DFT results

Crystal; Space group; System; Method; Remark; Result
intermetallic AuAg; P4/nmm; -; vdW-DF3-opt1; -; "average DOS within approximately ±0.2 eV of the Fermi level 0.294 states/eV per atom; mean magnitude of the group velocity on the Fermi surface 11.43 10⁵ m/s"
titanium vanadium molybdenum oxide TiVMo2O6; R3; +3.6% biaxial strain in the (0001) plane; GAM; -; "average DOS within approximately ±0.2 eV of the Fermi level 0.529 states/eV per atom; spin polarisation near the Fermi level 74.33 %; highest spin magnetic moment among all atomic sites 1.683 μ_B"
Pt3TeS5; Cm; +1.5% uniaxial strain along [010]; rVV10; -; "average DOS within approximately ±0.2 eV of the Fermi level 0.143 states/eV per atom; total energy per atom referenced to zero strain 1.856 meV/atom; applied uniaxial stress (σ > 0 for tension) 1.927 GPa"
rhodium germanide RhGe2; Fm-3m; -; LDA (VWN); -; "average DOS within approximately ±0.2 eV of the Fermi level 0.414 states/eV per atom; mean magnitude of the group velocity on the Fermi surface 7.248 10⁵ m/s"
intermetallic SrPtPdZn; R3m; -; HISS+SOC; -; "average DOS within approximately ±0.2 eV of the Fermi level 0.245 states/eV per atom; mean magnitude of the group velocity on the Fermi surface 8.747 10⁵ m/s"
intermetallic VTa2; I4/mmm; -; hybrid DFT (HSE06); -; "average DOS within approximately ±0.2 eV of the Fermi level 1.165 states/eV per atom; mean magnitude of the group velocity on the Fermi surface 4.813 10⁵ m/s"
intermetallic HfTaAl2; Cmmm; on the lattice of TiTaAl2; BEEF-vdW; -; "average DOS within approximately ±0.2 eV of the Fermi level 0.532 states/eV per atom; mean magnitude of the group velocity on the Fermi surface 5.234 10⁵ m/s; intraband plasma frequency ωp (isotropic average) 5.808 eV; bulk resistivity × MFP, directional mean 9.643 10⁻¹⁶ Ω m²"
CaYS2; P63/mmc; -; MS2; -; average DOS within approximately ±0.2 eV of the Fermi level 0.344 states/eV per atom
barium iridium zinc nitride Ba2IrZnN; P4/mmm; +2% uniaxial strain along [110]; DFT (PBEsol); -; "average DOS within approximately ±0.2 eV of the Fermi level 0.452 states/eV per atom; total energy per atom referenced to zero strain 0.882 meV/atom; applied uniaxial stress (σ > 0 for tension) 0.570 GPa"
AsBaPRh2; I4mm; -; DFT (r2SCAN); -; "average DOS within approximately ±0.2 eV of the Fermi level 0.643 states/eV per atom; intraband plasma frequency ωp (isotropic average) 4.071 eV; ab-plane unscreened plasma frequency 4.227 eV; bare c-axis plasma frequency ωp,c 3.740 eV; bulk resistivity × MFP, directional mean 14.72 10⁻¹⁶ Ω m²; basal-plane ρλ 13.42 10⁻¹⁶ Ω m²"
ordered ScSi1.5Ge0.5; R-3m; on the lattice of Sc2Al3Ge; DFT-LDA; doubtful; average DOS within approximately ±0.2 eV of the Fermi level 0.908 states/eV per atom
FeB-type hafnium monosilicide; Pnma; at 5 GPa; DFT (r2SCAN); -; average DOS within approximately ±0.2 eV of the Fermi level 0.200 states/eV per atom
intermetallic PtPd; Pmmn; -; r2SCAN+SOC; -; "average DOS within approximately ±0.2 eV of the Fermi level 1.685 states/eV per atom; mean magnitude of the group velocity on the Fermi surface 2.526 10⁵ m/s"
zirconium tantalum carbide Zr3TaC4; Cmmm; -; optB88-vdW; -; average DOS within approximately ±0.2 eV of the Fermi level 0.224 states/eV per atom
cobalt palladium platinum nitride CoPdPt2N; P4/mmm; -; DFT (r2SCAN); doubtful; "average DOS within approximately ±0.2 eV of the Fermi level 0.752 states/eV per atom; spin polarisation near the Fermi level -18.97 %"
AlBi2Ga3P2; R3m; -; SG4; -; average DOS within approximately ±0.2 eV of the Fermi level 0.096 states/eV per atom